Simulation summary

Task: estimate the PBE+D3(BJ) result for CuSO3 in P21/m (lattice fixed to that of AgSO3).
Answer: average nearest-neighbor distance 1.635 angstrom and mean radius of the first coordination shell around the copper site 1.937 angstrom

Q: What does DFT-PBEsol give for SrCaHfIrO6 in I-4 (+2.25% uniaxial deformation along [100], cell otherwise fixed)?
A: The average nearest-neighbor distance is 2.111 angstrom, the distance from oxygen to the closest atom in its first coordination shell is 1.989 angstrom and the maximum first-shell bond length around oxygen is 2.061 angstrom.

Q: What does DFT (LDA) give for intermetallic Ag2Cu3AuSn2 in Pm (lattice fixed to that of Ag2Cu3NiSn2)?
A: The average nearest-neighbor distance is 2.658 angstrom and the mean distance between the gold site and the 12 closest atoms is 2.745 angstrom.

Task: estimate the DFT-PBE result for barium titanium fluoride (BaTiF6) in R-3 (lattice fixed to that of BaSnF6).
Answer: average nearest-neighbor distance 1.987 angstrom and mean distance between the titanium site and the 6 closest atoms 1.895 angstrom

Task: estimate the DFT-PBEsol result for sodium iridium platinum oxide (Na8IrPtO8) in P4/m (+3.6% uniaxial deformation along [110], cell otherwise fixed).
Answer: average nearest-neighbor distance 2.098 angstrom, distance from platinum to the closest atom in its first coordination shell 1.966 angstrom and maximum first-shell bond length around platinum 1.970 angstrom

Q: What does DFT-PBEsol give for LuScAl2O6 in I-42m (on the lattice of LaScAl2O6)?
A: The average nearest-neighbor distance is 1.967 angstrom and the mean distance between the lutetium site and the 20 closest atoms is 2.863 angstrom.

Task: estimate the rev-vdW-DF2 result for CuAlSe2 in Amm2 (+2% biaxial strain in the (001) plane, other dimensions held).
Answer: average nearest-neighbor distance 2.516 angstrom, distance from aluminum to the closest atom in its first coordination shell 2.417 angstrom and maximum first-shell bond length around aluminum 2.652 angstrom

Q: What does DFT-PBE give for ordered HgSe0.4Te0.6 in C2 (+3% (001) biaxial strain, out-of-plane dimension fixed)?
A: The average nearest-neighbor distance is 2.819 angstrom, the distance from mercury to the closest atom in its first coordination shell is 2.766 angstrom and the maximum first-shell bond length around mercury is 2.944 angstrom.

Q: What does DFT-PBE give for ordered Ga0.5Al0.5P in P3m1 (+2.4% (11-20) biaxial strain, out-of-plane dimension fixed)?
A: The average nearest-neighbor distance is 2.410 angstrom, the distance from aluminum to the closest atom in its first coordination shell is 2.407 angstrom and the maximum first-shell bond length around aluminum is 2.441 angstrom.

Task: estimate the DFT-PBEsol result for zirconium niobium oxide (ZrNbO4) in P21/m (lattice fixed to that of ZrTiO4).
Answer: average nearest-neighbor distance 1.969 angstrom and mean distance between the niobium site and the 5 closest atoms 1.999 angstrom

Q: What does DFT-PBEsol give for an ultrathin sheet of Hf3TaS6Se2 (ε_biax = +3% in plane)?
A: The average nearest-neighbor distance is 2.538 angstrom, the vertical height h between the lowest and highest atoms is 3.175 angstrom, the distance from sulfur to the closest atom in its first coordination shell is 2.471 angstrom and the maximum first-shell bond length around sulfur is 2.569 angstrom.

Task: estimate the DFT-PBEsol result for Fe2AsBr in R-3m (lattice fixed to that of Fe2PBr).
Answer: average nearest-neighbor distance 2.347 angstrom and mean distance between the arsenic site and the 6 closest atoms 2.227 angstrom

Q: What does DFT-PBEsol give for lithium silver copper sulfide (LiAgCuS2) in C2/m (lattice fixed to that of LiAgCuSe2)?
A: The average nearest-neighbor distance is 2.537 angstrom and the mean distance between the sulfur site and the 6 closest atoms is 2.566 angstrom.

Task: estimate the DFT-PBE result for Ga3AlPSb3 in Cm (+2.4% shear strain between [100] and [010]).
Answer: average nearest-neighbor distance 2.537 angstrom, distance from aluminum to the closest atom in its first coordination shell 2.416 angstrom and maximum first-shell bond length around aluminum 2.704 angstrom

Task: estimate the DFT-PBE result for intermetallic GdPtHgCd in F-43m (+2.4% uniaxial deformation along [111], cell otherwise fixed).
Answer: average nearest-neighbor distance 3.048 angstrom, distance from platinum to the closest atom in its first coordination shell 3.033 angstrom and maximum first-shell bond length around platinum 3.197 angstrom

Q: What does DFT-PBEsol give for Cd3S2Te in C2/m (+2.25% shear strain between [010] and [100])?
A: The average nearest-neighbor distance is 2.689 angstrom, the distance from sulfur to the closest atom in its first coordination shell is 2.631 angstrom and the maximum first-shell bond length around sulfur is 2.923 angstrom.